With OFR2, we obtain for neutral calcium on the barium site (CaBa) in CaBaN4 (space group C2) (vs. pure elements, 24 atoms/cell) (remark: doubtful: it includes the strain energy of another functional's geometry) an energy of formation of 0.54 eV.
Calculations on neutral yttrium on the calcium site (YCa) (next to 3 Ca, 12 Ni and 1 Y) in Ni8YCa3 (space group Cm) (vs. pure elements, 36 atoms/cell) with SOGGA (remark: doubtful: it includes the strain energy of another functional's geometry) yield an energy of formation of -0.88 eV.
With r2SCAN, we obtain for neutral thallium on the sodium site (TlNa) (site 2 of 2) in TlAgNa2F6 (space group R3) (vs. pure elements, 30 atoms/cell) an energy of formation of 2.22 eV.
With BLYP, we obtain for a neutral vacancy on the antimony sublattice (VSb) (site 3 of 3) in Ga5InAs3Sb3 (space group Pmm2) (vs. pure elements, 24 atoms/cell) (remark: doubtful: it includes the strain energy of another functional's geometry) an energy of formation of 1.43 eV.
Calculations on a neutral vacancy on the silicon sublattice (VSi) (site 1 of 4) in Sn7Ge3Si4 (space group P1) (vs. pure elements, 42 atoms/cell) with AM05 (remark: doubtful: it includes the strain energy of another functional's geometry) yield an energy of formation of -0.82 eV.
With SOGGA, we obtain for a neutral Hg interstitial in HgZnSe2 (space group P3m1) (48-atom cell, from the pure elements) (remark: doubtful: it includes the strain energy of another functional's geometry) an energy of formation of 1.24 eV.
Calculations on a neutral vacancy on the yttrium sublattice (VY) in Y2Ge3 (space group Immm) (supercell size: 25 atoms, chemical potential limit: Y-rich) with r2SCAN (remark: doubtful: it includes the strain energy of another functional's geometry) yield an energy of formation of 3.98 eV.
With SevenNet-0 (machine-learned potential), we obtain for neutral copper on the platinum site (CuPt) (site 1 of 4) in Cu3Pt2 (space group Pm) (supercell size: 30 atoms, chemical potential limit: Cu-rich) an energy of formation of 0.00 eV.
With PBEsol, we obtain for a neutral vacancy on the silver sublattice (VAg) in Cu7Ag2 (space group P-31m) (supercell size: 27 atoms, chemical potential limit: Ag-rich) an energy of formation of 0.54 eV.
With SevenNet-l3i5 (machine-learned potential), we obtain for neutral tin on the gold site (SnAu) (4-fold site) in SnZn4Au3Ba2 (space group C222) (vs. pure elements, 30 atoms/cell) an energy of formation of 0.12 eV.
Calculations on a neutral vacancy on the selenium sublattice (VSe) (site 3 of 3) in a sheet of GaIn3Se3S (vs. pure elements, 32 atoms/cell) with TM (remark: doubtful: it includes the strain energy of another functional's geometry) yield an energy of formation of 2.03 eV.
With AM05, we obtain for neutral copper on the uranium site (CuU) in Cu5U (space group F-43m) (supercell size: 24 atoms, chemical potential limit: U-rich) (remark: doubtful: it includes the strain energy of another functional's geometry) an energy of formation of -0.54 eV.
With HSE06, we obtain for the neutral silicon self-interstitial (Si_i) in Sc3Si5 (space group P31m) (supercell size: 24 atoms, chemical potential limit: Sc-rich) (remark: doubtful: it includes the strain energy of another functional's geometry) an energy of formation of 3.17 eV.
Calculations on a neutral vacancy on the copper sublattice (VCu) (12-fold site) in Cu2Si (space group P-62m) (supercell size: 27 atoms, chemical potential limit: Si-rich) with LDA (remark: doubtful: it includes the strain energy of another functional's geometry) yield an energy of formation of 0.38 eV.
Calculations on a neutral vacancy on the gold sublattice (VAu) (next to 3 In and 6 Sc) in InAuSc (space group P-62m) (vs. pure elements, 27 atoms/cell) with SevenNet-l3i5 (machine-learned potential) yield an energy of formation of 1.56 eV.
Calculations on neutral hydrogen at an interstitial site (H_i) in Cu8Ni4Y (space group C2/m) (vs. pure elements, 26 atoms/cell) with LDA (remark: doubtful: it includes the strain energy of another functional's geometry) yield an energy of formation of -0.34 eV.